According to r²SCAN, Ti3CO2 (Fddd, No. 70) has a mean atomic volume of 9.9 Å^3/atom.
According to r²SCAN, Y3Au4Ge2 (C2/m, No. 12) has an unscreened free-electron (Drude) plasma energy of 3.05 eV, a lowest bare plasma energy over all polarisations of 2.56 eV, an energy of the lowest plasmon mode of 13.37 eV, a negative of the ratio of the real to the imaginary part of the permittivity at 633 nm of 0.19, a solar absorptivity of the opaque material of 43 % and a visible light transmission (VLT) through a 10 nm film of 30 %.
According to r2SCAN+rVV10, RhIn6Bi2 (P-62m, No. 189) has a Rh 4d contribution to N(E_F) in states per eV per Rh atom of 0.42, an In 5s contribution to N(E_F) in states per eV per In atom of 0.13, an In 5p contribution to N(E_F) in states per eV per In atom of 0.23, a Bi 6s contribution to N(E_F) in states per eV per Bi atom of 0.060 and a Bi 6p contribution to N(E_F) in states per eV per Bi atom of 0.41.
At the r²SCAN level, Sc3PtSn3 (C2/m, No. 12) shows an occupation n_5p per Sn atom of 3.1 and an occupied Sn 5p band center relative to the Fermi level of -2.92 eV.
According to r²SCAN, CrSi (P4/nmm) has a ρλ product along the least favorable axis of 30.1 ×10⁻¹⁶ Ω m².
At the r²SCAN level, CrRhAl5 (P4/mmm, No. 123) shows an imaginary dielectric function ε_2 (interband only) at 3 eV of 14 and an imaginary dielectric function ε_2 (interband only) at 5 eV of 9.8.
According to r²SCAN, LaNi4Sn12 (Im-3) has a La 5d contribution to N(E_F) in states per eV per La atom of 0.35, a La 4f contribution to N(E_F) in states per eV per La atom of 0.20, a Ni 3d contribution to N(E_F) in states per eV per Ni atom of 0.21, a Sn 5s contribution to N(E_F) in states per eV per Sn atom of 0.048 and a Sn 5p contribution to N(E_F) in states per eV per Sn atom of 0.37.
At the r2SCAN+rVV10 level, FrKPo4 (P4/mmm, No. 123) shows a mean atomic volume of 44.8 Å^3/atom.
According to r²SCAN, YPd2In7 (I4/mmm) has an average net Bader charge per Y atom of 1.47 e, an average net Bader charge per Pd atom of -0.92 e and an average net Bader charge per In atom of 0.05 e.
According to r2SCAN+rVV10, Na2I3Br6 (C2/c, No. 15) has an average net Bader charge per Na atom of 0.87 e, an average net Bader charge per I atom of 0.34 e and an average net Bader charge per Br atom of -0.46 e.
At the r2SCAN+rVV10 level, Cs2KZrCl6 (Fm-3m, No. 225) shows a magnitude of the K quadrupole coupling constant of 0.192 MHz, a max. NQR freq. (K) of 0.096 MHz, a zz component of the Zr electric-field-gradient tensor in its principal axis system of -11.4 ×10²¹ V/m², an asymmetry parameter η of the Zr EFG tensor of 0.00, a magnitude of the Zr quadrupole coupling constant of 48.4 MHz and a max. NQR freq. (Zr) of 14.5 MHz.
According to r2SCAN+U+rVV10, HoCrBr6 (C2, No. 5) has a total moment (4f moments not included) of 3 μB per formula unit and a magnetization μ₀M without 4f moments of 0.15 T.
At the r2SCAN+rVV10 level, LaScSe3 (Pnma, No. 62) shows a formation energy per atom of -2.17 eV/atom.
At the r2SCAN+U shifted to the HSE06 gap level, CaCoTe2O8 (Cmmm, No. 65) shows a computed optical absorption onset relative to E_g of 0.67 eV, a photon energy hν at the 10 per micron onset of direct absorption of 3.51 eV, an α at 589 nm (direct transitions only) of 0.00 per μm and a η_max of an ideal 0.5 μm thick solar cell (direct transitions only) of 7.9 %.
According to r²SCAN, CeHS (P6_3/mmc, No. 194) has a mean atomic volume of 17.4 Å^3/atom.
At the r²SCAN level, BaMgAuZn2 (Imm2) shows a spectral extent of optical hyperbolicity of 0.00 eV and a mean interband ε″ (800–2500 nm) of 40.